Q: What does r2SCAN+SOC give for monoclinic tin zirconium selenide (Sn₂Zr₃Se₈) (space group C2/m)?
A: The theoretical bandgap energy is 0.79 eV.

Q: What does OFR2 give for the (11-20) surface of ScPd2AgGa2 (space group P-3m1) (8.8 Å film)?
A: The density of electronic states g(E) within roughly 0.2 eV on either side of the Fermi level is 0.478 states/eV per atom.

Q: What does LDA give for the (100) surface of Sc5Al3 (space group I4/mmm) (4.3 Å film) (remark: doubtful: it includes the strain energy of another functional's geometry)?
A: The γ_surf is 1.35 J/m2.

Q: What does PBEsol+DMFT give for Si-site Zn (ZnSi) in C40 CrSi₂ (space group P6₂22) (substituted fraction x = 1/18)?
A: The maximum long-time d-shell magnetic moment in the paramagnetic phase is 0.248 μB and the largest instantaneous d-shell magnetic moment is 1.858 μB.

Task: estimate the HSE result for As substituting for O in Ba2YbReO6 (space group Fm-3m) (1 in 24) (remark: doubtful: the run may have ended in a false, metastable or unconverged electronic or spin state).
Answer: density of electronic states g(E) within roughly 0.4 eV on either side of the Fermi level 0.346 states/eV per atom

Task: estimate the HSE result for Cd-site Hg (HgCd) in trigonal Na₂CdSTe (space group P3m1) (substituted fraction x = 1/9).
Answer: substitution energy E_sub 0.73 eV

Task: estimate the LDA result for tetragonal Y-Hf-Ir compound YHfIr₂ (110) (space group P4/mmm) (6.8 Å thick layer) (remark: doubtful: it includes the strain energy of another functional's geometry).
Answer: γ_surf 1.96 J/m2

Q: What does GGA-PBEsol give for neutral antisite Pd on the Co sublattice (PdCo) (site 1 of 2) in monoclinic Fe-Co-Pd-Ni compound Fe₆Co₄PdNi (space group P2/m) (24-site supercell)?
A: The density of electronic states g(E) within roughly 0.4 eV on either side of the Fermi level is 0.988 states/eV per atom, the spin polarization near EF is -65.93 %, the M_tot per cell is 47.26 μB and the max. atomic spin moment ms is 2.790 μB.

Q: What does HSE give for a (101)-oriented surface of tetragonal scandium indium sulfide (Sc₈InS₄) (space group I4/m) (6.9 Å thick layer)?
A: The theoretical bandgap energy is 0.00 eV.

Q: What does HSE give for trigonal KGeVCl₆ (space group P312)?
A: The unit-cell parameter a is 6.635 angstrom, the c-axis lattice parameter is 6.879 angstrom, the density ρ is 2.377 g/cm3, the nearest-neighbor distance averaged over all atoms is 2.512 angstrom and the closest atom–atom distance is 2.394 angstrom.

Task: estimate the r²SCAN result for a neutral vacancy on the vanadium sublattice (v_{V}) in rhombohedral vanadium nitride (V₃N₂) (space group R3̄c) (supercell of 40 atoms, under vanadium-rich conditions).
Answer: E_f 2.14 eV

Q: What does r²SCAN give for Ta-site Ti (TiTa) in tetragonal Ta-Rh-Ni-Zn compound TaRhNiZn (space group I4̄m2) (substituted fraction x = 1/8)?
A: The unit-cell parameter a is 3.877 angstrom, the c-axis lattice parameter is 7.241 angstrom, the ⟨dNN⟩ (dopant site, 12-fold coordination) is 2.673 angstrom and the change in cell volume per atom is -0.487 %.